S diffusion along the Σ9 (221)[1-10] STGB in fcc Rh by r2SCAN (remark: this method missed its lab check) => ΔE for moving the solute from its most stable bulk Rh site to the segregation site (negative = downhill) -1.64 eV
Be diffusion along the coincidence interface of Rh(111) with Al-terminated α-Al2O3(0001), matched at 3:1 surface cells, rotated by 30°, Al2O3 strained by -2.2% and -2.2% by PBEsol (remark: the same calculation in r2SCAN missed its lab check; an idealized interface; the cell's two interfaces act on each other across the thin layer) => ΔE for moving the solute from its most stable bulk Rh site to the segregation site (negative = downhill) -1.67 eV
interfacial diffusion of Zn along the N-terminated Rh(111)–TiN(111) coincidence boundary, 16:13 surface unit cells, twist angle 13.9°, in-plane strain in TiN of -0.4% and -0.4% by RPBE (remark: the same calculation in r2SCAN missed its lab check; an idealized interface) => ΔE for moving the solute from its most stable bulk Rh site to the segregation site (negative = downhill) -0.37 eV